Calculations on BeRb<sub>4</sub>AsP (P1) with HSE06 yield a ρ<sub>calc</sub> of 2.881 g/cm³, an average nearest-neighbor distance of 2.856 Å, an a-axis lattice constant of 9.396 Å, a lattice constant b of 10.20 Å and a cell parameter along the c axis of 10.20 Å.

Calculations on full-Heusler Ir<sub>2</sub>MnSi with TPSS yield an electronic DOS in a window of about ±0.2 eV centered on the Fermi energy of 0.367 states/eV per atom, an average band velocity magnitude at E<sub>F</sub> of 4.018 10⁵ m/s, a spin polarisation near the Fermi level of 63.24 % and a largest atomic spin magnetic moment of 3.610 μ_B.

Calculations on Ga<sub>4</sub>Pd<sub>2</sub>Sc (R-3m) with optPBE-vdW yield an E<sub>f</sub> of -0.58 eV atom⁻¹.

Calculations on IrCoNb<sub>2</sub> (Pmn2<sub>1</sub>) ((010) in-plane biaxial strain of -1.5%) with PET-MAD-S 1.6 (machine-learned potential) (remark: doubtful: it relaxed to a cell whose proportions differ from the given one's by over 8%) yield a volume per atom of 15.6 Å^3/atom.

Calculations on SnMo3S7Te (P3m1) with rev-vdW-DF2 yield a volume per atom of 19.7 Å^3/atom.

Calculations on V<sub>2</sub>PdTe<sub>6</sub> (C2/m) with rev-vdW-DF2 yield an electronic DOS in a window of about ±0.2 eV centered on the Fermi energy of 0.696 states/eV per atom.

With HSE06, we obtain for MgBeO<sub>2</sub> (I-42d) a calculated band gap of 6.53 eV.

Calculations on Sn<sub>2</sub>MoNb<sub>5</sub> (P-4m2) ((001) in-plane biaxial strain of -3%) with HSE06 yield a calculated band gap of 0.00 eV.

With HSE06+D3, we obtain for CH4 (I-43m) (at 1.5 GPa) a calculated band gap of 9.79 eV.

With GGA-PBEsol, we obtain for Co<sub>7</sub>Mo<sub>2</sub>Nb<sub>4</sub> (R3m) ((0001) in-plane biaxial strain of +2.4%) an electronic DOS in a window of about ±0.4 eV centered on the Fermi energy of 1.247 states/eV per atom, a spin polarisation near the Fermi level of -7.38 %, a largest atomic spin magnetic moment of 1.184 μ_B and a mean in-plane stress (negative in compression) of 10.17 GPa.

Calculations on ZnTe (F-43m) with MS-B86bl yield a harmonic average of the effective mass of holes over crystal directions of 0.196 m_e. In experiments on ZnTe (F-43m), the hole mass is 0.6 m_e (zincblende).

Calculations on Ni<sub>5</sub>Nb<sub>2</sub>Ta<sub>2</sub> (Immm) with PET-OMat-S (machine-learned potential) yield a min. optical phonon freq. at Γ (imag. as negative) of 76.80 cm^-1.

With rev-vdW-DF2, we obtain for Ca2MnI6 (P-31m) an a-axis lattice constant of 7.525 Å, a cell parameter along the c axis of 6.926 Å, a ρ<sub>calc</sub> of 4.383 g/cm³, an average nearest-neighbor distance of 2.971 Å, a shortest I–neighbor distance in the first coordination shell of 2.930 Å and a longest I–neighbour distance in the first coordination sphere of 3.113 Å.

With r²SCAN, we obtain for Cu<sub>4</sub>Y<sub>2</sub>As<sub>5</sub> (I4/mmm) (+0.8% uniaxial deformation along [110]) a mean strain normal to the load axis of -0.256 %.

Calculations on Pb<sub>2</sub>CuBa (Cmcm) with GGA-PBEsol (remark: without LO-TO splitting) yield a highest optical phonon frequency at Γ of 160 cm^-1.

Calculations on Ag5BiO5 (C2/m) with HSE06 (remark: doubtful: the average over energy may be far from the value at the Fermi level itself, and can even change the other way) yield an electronic DOS in a window of about ±0.4 eV centered on the Fermi energy of 0.190 states/eV per atom.

With HSE06, we obtain for Pt<sub>2</sub>Mo<sub>2</sub>TiTa<sub>3</sub> (I4mm) an electronic DOS in a window of about ±0.2 eV centered on the Fermi energy of 0.570 states/eV per atom.

With GGA-PBEsol, we obtain for NiIr<sub>5</sub> (Pm) (under an applied pressure of 4 GPa) an electronic DOS in a window of about ±0.2 eV centered on the Fermi energy of 1.314 states/eV per atom.

Calculations on Sc6WO12 (R-3) (at 4.5 GPa) with AK13 (remark: doubtful) yield a CBM effective mass of 5.85 m_e.

With r²SCAN, we obtain for GaMn<sub>6</sub>ZrSi<sub>5</sub> (P-6m2) a shear sound speed (polycrystalline) of 4.458 km/s and a Debye temperature Θ<sub>D</sub> from the average sound velocity of 620.0 K.

Calculations on C<sub>6</sub>H<sub>6</sub>TlIO<sub>2</sub> (P-1) (at the lattice parameters of C<sub>6</sub>H<sub>6</sub>AlIO<sub>2</sub>) with HSE03 yield a CBM effective mass of 0.93 m_e.

With GGA-PBEsol, we obtain for MgMnCl4 (P2/m) a total magnetic moment per atom of 0.83 μ_B/atom.

Calculations on Sr<sub>4</sub>PBiS (I4mm) with GGA-PBEsol yield a volume per atom of 34.3 Å^3/atom.

Calculations on BaScCuSe3 (Cmcm) (-1.5% uniaxial strain along [100]) with r²SCAN yield an a-axis lattice constant of 4.004 Å, a lattice constant b of 14.01 Å, a cell parameter along the c axis of 10.27 Å, a ρ<sub>calc</sub> of 5.566 g/cm³, an average nearest-neighbor distance of 2.612 Å and a shortest Sc–neighbor distance in the first coordination shell of 2.727 Å.